Computed values

We ran r2SCAN+rVV10+SOC on a (100)-oriented In2GaAs2Sb surface in I-4m2 (8.6 Å thin film) (remark: doubtful: it includes the strain energy of another functional's geometry) and found that its surface energy per unit area is 0.6 J/m^2.